Calculated properties

crystal	symmetry	case	theory	remark	result
the reaction CH2C(CH2)NH2* → CH2C(CH2)NH* + H* on Al-terminated NiAl(100)	-	-	rev-vdW-DF2	-	N-H distance in the transition state (breaking bond) 1.43 Å; magnitude of the transition state's imaginary frequency (rigid slab) 1434 cm-1; net Bader charge on the adsorbate in the transition state -1.64 e; zero-point correction to the forward barrier -0.22 eV
3C-silicon carbide	#216	Co substituting for Si (Co$_{Si}$), 3C polytype, q = -2, S = 3/2, ~T$_d$	r2SCAN on HSE06 geometries	-	net spin on all the C atoms 0.52 electrons; net spin on all the Co atoms 2.15 electrons; net spin on all the Si atoms 0.33 electrons
Si2ON2	Cmc21	Bi on Si's site	G0W0 from r2SCAN + r2SCAN relaxation energies	spin-orbit coupling matters here, and is left out; an unsure finite-size correction; the host's gap may be too narrow; not converged with the cell's size; not checked against measurements	transition level above valence band (-1/-3) 6.20 eV; transition level above valence band (-3/-4) 6.57 eV
oxygen vacancy with incorporated chlorine near the interface between amorphous HfO$_2$ and the amorphous SiO$_2$ beneath it	-	2.7 angstroms inside the HfO$_2$ (amorphous) from interface 1	r²SCAN	one site in one model; not checked against measurements	binding energy (positive if bound) relative to a free Cl atom (charge +1 before and after) 3.47 eV; binding energy (positive if bound) relative to a free Cl atom (charge 0 before and after) 3.40 eV; binding energy (positive if bound) relative to a free Cl atom (Fermi level at the CBM of amorphous HfO2) 4.20 eV
osmium monosilicide (OsSi)	#221	isolated 0.21 nm thick (110) slab, 1 monolayer	RPBE on rescaled r2SCAN geometries	-	largest atomic magnetic moment 0.78 μB; lowest atomic magnetic moment (negative if opposed to the largest) -0.03 μB; net sum of the atomic magnetic moments (per 2-atom cell) 0.75 μB
SiO$_2$ (amorphous, 4.1 surface OH per nm²)	-	C atom (bonded to H, O and 2 C; one of 4 alike) of intact adsorbed Hf(OiPr)4, surface coverage 0.34 nm⁻²	HSE06 ΔSCF on r2SCAN+rVV10 geometries	not checked against measurements; one small patch, and a learned potential made the glass; the surface is metastable, as it has a lower form; at best metastable, as a reacted form is lower	core-level C 1s binding-energy shift (relative to C bonded to H, O and 2 C in gaseous Hf(OiPr)4) -0.24 eV
amorphous oxide with a metal composition of In:Ga:Zn = 5:1:3	-	O atom (bonded to 3 In and 1 Zn; to 2 In and 1 Zn without the defect; 3.93 Å from the defect) at interstitial H (charge +1; as a hydroxyl; nearest metals Ga at 2.3 Å, In at 2.5 Å, Ga at 2.8 Å, In at 2.9 Å and Zn at 3.0 Å)	LAK on r2SCAN geometries	such values missed their lab check; a learned potential made the glass; includes a lasting rearrangement of the glass	quadrupole coupling C_Q of ¹⁷O -2.31 MHz
formation of [B(C$_2$H$_4$NO$_2$)(C$_2$H$_5$NO$_2$)(OH)$_2$] from [B(C$_2$H$_4$NO$_2$)(OH)$_2$] and C$_2$H$_5$NO$_2$ in aqueous solution	-	ligand, in any protonation state: glycinate	ωB97M-V/C-PCM//B3LYP-D4 with no outer waters	not checked against measurements, and ωB97M-V/SMD's mean absolute error on binding constants is 9.3 log units	log10 of the equilibrium constant at 25 °C -4.3
amorphous indium zinc oxide with an atomic In:Zn ratio of 1:1	-	O atom (bonded to 1 In and 2 Zn; 2.91 Å from the defect) at interstitial H (charge +1; as a hydroxyl; nearest metals In at 2.6 Å, In at 2.7 Å, In at 2.8 Å, Zn at 3.0 Å and In at 3.1 Å)	LAK on r2SCAN geometries	such values missed their lab check; a learned potential made the glass	quadrupole coupling C_Q of ¹⁷O 4.02 MHz
solid C18H45B3N6 (SMILES CC(C)N(B1NB(N(C(C)C)C(C)C)NB(N(C(C)C)C(C)C)N1)C(C)C)	-	molecular crystal, Cc (No. 9), 2 formula units in the primitive cell	rev-vdW-DF2	this method missed its lab check on differences between like compounds	change in zero-point energy on sublimation -1.1 kJ/mol
wurtzite Al0.67Sc0.33N with As on 4.17% of the anion sites	-	stress-free, one quasi-random Al32Sc16N46As2 cell, uniform polarization reversal through the layered hexagonal structure	r2SCAN+rVV10	-	volume per cation site (at the transition state) 22.68 Å³; c/a ratio (at the transition state) 1.264; calculated band gap (at the transition state) 1.8 eV
hydroxylated (010) surface of β-Ga$_2$O$_3$ with terminal and bridging OH densities of 5.8 and 5.8 nm⁻², respectively	-	reaction O-H* + Sn(OMe)4 → O-Sn(OMe)3* + MeOH (first ligand exchange), A = 1.37 nm² per surface cell	r2SCAN+rVV10	other bonds change too	zero-point correction to the activation barrier (from the adsorbed state) -0.14 eV; zero-point correction to the adsorption energy before reaction 0.06 eV
Ti2AlC	P63/mmc	interstitial Be	optB86b-vdW on r2SCAN geometries	not checked against measurements	solution energy (against bulk Be) 0.32 eV
zirconium silicate (ZrSiO$_4$)	#141	P substituting for O (P$_{O}$)	HSE	-	distance from the P atom to its nearest neighbour, O (charge +7) 1.50 Å; displacement of the P atom from the lattice site (charge +7) 1.66 Å; distance from the P atom to its nearest neighbour, O (charge +5) 1.54 Å; displacement of the P atom from the lattice site (charge +5) 1.54 Å; distance from the P atom to its nearest neighbour, O (charge +3) 1.65 Å; displacement of the P atom from the lattice site (charge +3) 1.27 Å
alpha-alumina	-	complex of Ga substituting for Al and a vacancy on the O sublattice (Ga$_{Al}$–V$_{O}$), charge -1, spin 1/2, about C1 symmetry, nucleus: O with 4 Al at 1.85 to 2.02 Å, 2.96 Å from the atom with the most spin	PBEsol on HSE06 geometries	-	isotropic ¹⁷O hyperfine coupling a -41.6 MHz; axial ¹⁷O hyperfine coupling b (A∥ = a + 2b) -5.52 MHz; quadrupole coupling eQVzz/h of ¹⁷O 2.51 MHz; net spin on the atom (in its Voronoi cell) 0.044 electrons
a-Si$_3$N$_4$ with 4.3 NH$_2$/nm² and 4.3 NH/nm²	-	etch step (*N)2(*NH)Si(NH2) + HF(g) + NH3(g) → (*N)2(*NH)SiF + NH3(g) + NH3(g) (HF replacing NH2, with NH3 as the proton's relay), initial d(Si-N) = 1.71, 1.71, 1.81, 1.85 Å at the reacting Si, 1.71 Å bond broken, cell area 1.16 nm²	HSE06-D3(BJ)//r2SCAN+rVV10	r2SCAN+rVV10 missed its lab check on barriers; its edge-sharing tetrahedra may be unusually reactive; one patch of a glass that a learned potential made; one site of one small amorphous model; the surface is metastable, as it has a lower form	transition-state energy (relative to the separated reactants) -0.36 eV; reverse barrier (from the adsorbed products) 1.29 eV